| compound | symmetry | theory | lowest intraband plasma frequency over all polarization directions [eV] | max. eigenvalue of the ω_p tensor [eV] | a-axis plasma frequency [eV] | ħω_p,b [eV] | plasma energy along the c direction [eV] | r.m.s. velocity on the Fermi surface [10⁵ m/s] |
|---|---|---|---|---|---|---|---|---|
| Sc8Zr7N6 | R-3m | DFT (r2SCAN) | 0.75 | 3.06 | 3.06 | 3.06 | 0.75 | 3.33 |
| Hf9N8Te8 | R-3m | DFT (r2SCAN) | 0.73 | 3.74 | 3.74 | 3.74 | 0.73 | 6.09 |
| Cr3SnC6SbTe2 | P3m1 | DFT (r2SCAN) | 0.04 | 3.57 | 3.57 | 3.57 | 0.04 | 5.21 |